Simulation summary

When the complex formed by O at the P position and N at the P position in cubic indium(III) phosphide (#216) (charge +1, atom: O with 3 In at 2.22 to 2.23 Å, part of the defect) is calculated with PBEsol ΔSCF on r²SCAN geometries (remark: such values missed their lab check; one k-point can split like atoms by about 0.3 eV), the O 1s core-level shift with respect to O_P in the +1 charge state is -0.40 eV.
We ran PBEsol ΔSCF on r²SCAN geometries on Lu on Hf's site next to Si on Hf's site in monoclinic HfO2 (P21/c) (charge -1, atom: O with 1 Si at 1.63 Å, 1 Hf at 2.04 Å and 1 Lu at 2.25 Å, 1.6 Å from the defect) (remark: such values missed their lab check) and found that its ΔE_B(O 1s) relative to the same site in the perfect lattice is 0.60 eV and its O 1s binding energy minus its site-averaged value in the defect-free lattice is 0.37 eV.
We ran PBEsol ΔSCF on r²SCAN geometries on the complex formed by Y at the La position and Y at the La position in hexagonal lanthana (#164) (charge 0, atom: O with 2 Y at 2.24 to 2.33 Å and 2 La at 2.35 Å, 2.2 Å from the defect) (remark: such values missed their lab check) and found that its ΔE_B(O 1s) relative to the same site in the perfect lattice is 0.02 eV and its O 1s binding energy minus its site-averaged value in the defect-free lattice is 0.15 eV.
When an O atom (in CH3AlClO3; bonded to O and C; accepting an H bond from O) of the adsorbed product of the step O-AlMeCl* + O3 → O-AlCl(CH2-OOOH)* (earlier: AlMe2Cl monomer binds at O-H and loses Me as CH4) on α-cristobalite SiO₂(101) with 4.9 Q³ silanols/nm² (surface coverage 0.61 nm⁻²) is calculated with r²SCAN ΔSCF on r²SCAN+rVV10 geometries (remark: not checked against measurements; the product may have lower forms), the O 1s core-level shift with respect to O bound to another O in gaseous O₃ is -1.85 eV, the initial-state contribution to the O 1s core-level shift relative to O bonded to O in gas-phase O₃ is -0.32 eV and the final-state contribution ΔE_final to the O 1s BE shift from O bonded to a neighboring O in gaseous O₃ is -1.53 eV.